Calculated properties

| compound | symmetry | system | experiment | functional | result |
|---|---|---|---|---|---|
| rock-salt manganese(II) oxide | - | - | Néel temperature = 122 K (susceptibility maximum) | r2SCAN+U fit to orders, Monte Carlo | Néel temperature by the fit to orders 94 K |
| Fe2In2O5(OH)2 | P-3m1, trigonal | - | - | DFT-r2SCAN | computed least direct gap 1.23 eV |
| CsOH·2H2O | I4mm, tetragonal | - | - | r2SCAN+rVV10 | density 3.21 g/cm³; energy above competing phases 17 meV/atom; cohesive energy 3.58 eV/atom |
| YMnCo | Imma, orthorhombic | - | - | DFT-r2SCAN | computed band gap 0.00 eV |
| Hg7O6F2 | C2, monoclinic | - | - | r2SCAN+D4 | volume 16.2 Å³ per atom |
| BaCuSn3 | I4mm, tetragonal | - | - | DFT-PBE | density 6.71 g/cm³; energy above competing phases -20 meV/atom; cohesive energy 3.38 eV/atom; states at Fermi level 0.29 per eV per atom |
| MnNi3Ge | P4/nmm | - | - | DFT-PBE | energy of formation -0.20 eV per atom |
| RbAl3F10 | P4/mbm, tetragonal | - | - | DFT-r2SCAN | density 3.43 g/cm³; energy above competing phases 5 meV/atom; cohesive energy 5.22 eV/atom |
| tetragonal strontium magnesium molybdate | - | - | - | r2SCAN+rVV10 | density 5.34 g/cm³; energy above competing phases -47 meV/atom; cohesive energy 5.84 eV/atom |
| CuGaGeS4 | I-4, tetragonal | - | - | DFT-r2SCAN | bulk modulus 53 GPa |
| Yb2InSi2 | P4/mbm | - | - | DFT-r2SCAN | volume 21.5 Å³ per atom |
| EuHg3 | P63/mmc, hexagonal | - | - | DFT-r2SCAN | volume 26.4 Å³ per atom |
| FrKAu2Cl6 | I-4m2 | - | - | HSEsol | computed band gap 1.47 eV |
| Pd2O3 | R-3c | double counting: following, kelvin: 600 | - | PBEsol+DMFT at 600 K, paramagnetic | paramagnet's gap by DMFT 0.0 eV; mass enhancement by DMFT 1.6; electronic heat capacity coefficient γ by DMFT, per formula unit 12.9 mJ/(mol K²); paramagnet's largest lasting local moment along one axis by DMFT 0.3 μB; largest instantaneous local moment along one axis by DMFT 1.24 μB |
| Ca2PbI6 | P-31m | - | - | r2SCAN+rVV10 | density 4.72 g/cm³; energy above competing phases -1 meV/atom; cohesive energy 3.28 eV/atom |
| MgV2B6 | P6/mmm, hexagonal | - | - | DFT-r2SCAN | bulk modulus 242 GPa |